First-principles data

the coincidence interface of C54 TiSi2(001) with Si-terminated 3C-SiC(111), matched at 3:7 surface cells, rotated by 10.7°, SiC strained by 1.6% and 1%, with a the shortest axis and c the longest / RPBE (remark: not checked against measurements; an idealized interface) / work of separation for cohesive failure in the TiSi2, leaving its interfacial layer bonded to the other side 2.45 J/m^2
coincidence interface of C54 TiSi2(001) with Ru(0001), matched at 1:3 surface cells, rotated by 29.9°, Ru strained by 2% and 1.4%, with a the shortest axis and c the longest / PBEsol (remark: not checked against measurements; an idealized interface) / work of separation for cohesive failure in the TiSi2, leaving its interfacial layer bonded to the other side 3.74 J/m^2